Simulation summary

[r2SCAN meta-GGA] As_2O≡Ga• centre near the interface of Al2O3 on cation-terminated In0.5Ga0.5As(001), 0.5 Å into the In0.5Ga0.5As from interface 2, the lower cation-terminated (001) face of In0.5Ga0.5As against Al2O3, total charge -1, reaction: Ga-H → bare Ga + H in a nearby bond (remark: one path at one site in one model; the bonds that change differ from those named; not checked against measurements): energy of the initial state relative to the neutral passivated site alone and an electron at the conduction edge of In0.5Ga0.5As = 0.87 eV, energy of the transition state relative to the neutral passivated site alone and an electron at the conduction edge of In0.5Ga0.5As = 2.14 eV, energy of the final state relative to the neutral passivated site alone and an electron at the conduction edge of In0.5Ga0.5As = 1.72 eV